Simulation summary

amorphous In-Ga oxide (In:Ga = 1:2), O atom (bonded to 2 In and 1 Ga at 1.85 to 2.07 Å), defect-free, quenched sample 3 by r2SCAN with semicore states (remark: such values missed their lab check; a learned potential made the glass) -> ¹⁷O C_Q 4.50 MHz
HfZrO4 (space group Pc), H_i–Mg_Hf center, net magnetization 1 μB (q = -2), 0 μB (q = -3) by DFT-HSE06 (remark: one charge is never the lowest (negative U); the pair isn't bound at some charges; one vibration describes it poorly; the host also self-traps holes; from an extrapolated curve; such barriers missed their lab check, and real ones can be far lower) -> Marcus barrier for hole capture in charge state -3 0.03 eV
clean Mo(110) surface, band of the antisymmetric W-Cl stretch of Cl bonded to Mo and W (one mode per cell) at the reacting site after the step WCl5 → WCl4* + Cl*, slab model with a cell area of 1.1 nm² by DFT-PBEsol (remark: the product may have lower forms) -> mean bond distance of the stretching bonds 2.378 Å
B solutes at the coherent Σ3 (112) twin, tilt axis [1-10], in bcc W, interstitial solute, areal density 2.71 nm⁻² by DFT-r2SCAN -> shortest B-W contact 2.09 Å, Bader charge of the B solute -1.32 e, Δδn (normal expansion, relative to clean GB) 0.14 Å
Sn cluster with 2 atoms on Rh(111), most stable structure located, not reacted with the substrate by DFT-PBEsol (remark: the same calculation in r2SCAN+rVV10 missed its lab check) -> Eb/n relative to isolated adatoms (positive = attractive) 0.06 eV, reaction energy for cluster(N) → cluster(N−1) + isolated adatom, all adsorbed 0.12 eV
MoF6 + Si2Cl6 → Mo(SiCl3)F5 + SiCl3F (silylation, gas phase) by r2SCAN-D4//ωB97X-D3(BJ) (remark: not checked against measurements) -> enthalpy of reaction at 298 K -28.7 kJ mol⁻¹
zincite (ZnO), As_Zn defect, charge state +1 by r2SCAN + T-matrix (remark: not checked against measurements; the defect's scattering is probably a little low; a charged defect's resonance can depend on the cell's size) -> frequency of the lowest phonon-scattering resonance, sharp or broad, determined from scattering phase shifts 2.0 THz
amorphous gallium-zinc oxide (1:5 Ga:Zn), Ga atom (neighbours O at 1.82, 1.84, 1.86 and 1.87 Å; nearest metal Zn at 2.87 Å), melt-quench model no. 7, without defects by DFT-r2SCAN (remark: not checked against measurements; a learned potential made the glass) -> initial-state Ga 1s core-level binding energy shift relative to the Ga average in the defect-free film 0.16 eV